La2Ni2Ga in P4/mbm, (100) surface, 10.8 Å film by r2SCAN → γ_surf 1.14 J m-2
cubic Fe1 Si1 in Pm-3m, cubic, Ge dopant on a Fe site, 1 in every 16 substituted by rSCAN (remark: doubtful: it includes the strain energy of another functional's geometry) → energy of substitution 5.43 eV
monoclinic Bi2 I1 In1 S4 (010) in C2/m, monoclinic, film thickness 7.9 Å by HISS+SOC → computed band gap 2.67 eV
monoclinic Mg2 Te3 Zn1 in Cc, monoclinic by PBEsol+D3(BJ) → computed largest spacing between adjacent energy levels near the Fermi level 2.107 eV, computed HOMO-LUMO gap 2.107 eV
Ru6CuRhAl16 in C2/m by MS-PBEl (remark: doubtful: it includes the strain energy of another functional's geometry) → E_f -0.65 eV/atom
cubic Co1 Ir1 Mg1 Zr1 in F-43m, cubic, Ni dopant on a Co site, 1 in every 8 substituted by LDA (remark: doubtful: it includes the strain energy of another functional's geometry) → energy of substitution 0.21 eV
delta-AuSn in P63/mmc, As substituting for Au, 1 in 16 by LDA → density of states within about 0.4 eV of the Fermi energy 0.381 states/eV per atom
NaInSi2O6 in C2/c, (001) surface, 10.3 Å film by HISS → conduction band minimum below the vacuum level 3.52 eV
Zr5Ga2Sb in Fmmm, Ge substituting for Sb, 1 in 4 by MACE-MPA-0 (machine-learned potential) → energy of substitution 0.18 eV
monoclinic S1 Sc1 Se1 (001) in C2/m, monoclinic, film thickness 15.1 Å by PBEsol → ionization energy 5.04 eV
MgLa2InN in P4/mmm by HISS → density of states within about 0.4 eV of the Fermi energy 0.207 states/eV per atom
trigonal C1 Si1 in P3m1, trigonal, B dopant on a C site (site 5 of 5), 1 in every 20 substituted by LDA (remark: doubtful: it includes the strain energy of another functional's geometry) → energy of substitution 2.04 eV
orthorhombic Co1 Ge1 Ni1 (110) in Pmc2_1, orthorhombic, film thickness 10.0 Å by r2SCAN → mean distance to the closest neighbouring atom 2.353 Å, vertical distance between the film's topmost and bottommost nuclei 9.227 Å, shortest interatomic contact 2.273 Å
tetragonal Al2 Cu1 Ni3 in P4/mmm, tetragonal by r2SCAN+rVV10 (remark: doubtful: it includes the strain energy of another functional's geometry) → E_f -0.47 eV/atom
tetragonal Ni2 Si2 Zr1 (100) in I4/mmm, tetragonal, film thickness 11.2 Å by r2SCAN+rVV10 → E_vac − EF 4.71 eV
monoclinic Co3 In3 Ni4 in P2/m, monoclinic by HSE06 → E_f -0.03 eV/atom
tetragonal In1 Mn1 Ni6 in P4/mmm, tetragonal by PBEsol → magnetization M 0.61 μ_B/atom
rhombohedral Cl1 O3 Tl1 (11-20) in R3m, rhombohedral, film thickness 11.9 Å by HSE06 → conduction band minimum below the vacuum level 1.78 eV
cubic O3 W1 in Pm-3m, cubic, Re dopant on a W site, Re doping level: 11.1% by HSE06 (remark: doubtful) → net spin magnetisation per cell 0.500 μ_B, highest spin moment of any atom 0.140 μ_B
Rh3Bi2S2 in I213 by PBEsol → density of states within about 0.4 eV of the Fermi energy 0.501 states/eV per atom
Ti2Si2MoC5 in R3m by r2SCAN+D3(BJ)-ATM → density of states within about 0.4 eV of the Fermi energy 0.320 states/eV per atom
orthorhombic Bi1 Cu4 Ge2 Hf4 Sb3 Si2 in Fmm2, orthorhombic by r2SCAN+SOC (remark: doubtful: it includes the strain energy of another functional's geometry) → excess enthalpy over a mechanical mixture of P-4m2 Hf2Cu2GeSiSb2 and P-4m2 Hf2Cu2GeSiBi2 2.193 meV/atom
orthorhombic Au1 Cu2 Zn1 in Pmmm, orthorhombic, Co dopant on a Cu site, 1 in every 16 substituted by MACE-MPA-0 (machine-learned potential) → energy of substitution 0.64 eV
tetragonal Sc4 Zn1 (101) in I4/mmm, tetragonal, film thickness 9.6 Å by rev-vdW-DF2 → density of states within about 0.2 eV of the Fermi energy 1.568 states/eV per atom